Computed values

| formula | case | theory | remark | mean radius R_1 of the first coordination shell of Al [Å] | shortest nearest-neighbour bond length at the aluminum atom [Å] | longest bond length around Al [Å] | magnitude of the Al off-centring from the lattice site [Å] | magnetic moment per dopant atom [Bohr magnetons] | mean undoped-host bond length at the substitution site [Å] |
|---|---|---|---|---|---|---|---|---|---|
| 4H-SiC (P63mc) doped with 3.8×10²⁰ cm⁻³ Al (0.781% of the C sublattice) | periodic array of neutral dopants, site beside 4 Si (quasi-cubic), at the undoped r2SCAN lattice, site symmetry 3m | r2SCAN | not checked against measurements; another form is close in energy, and other methods may prefer it | 2.202 | 2.175 | 2.211 | 0.05 | 1 | 1.887 |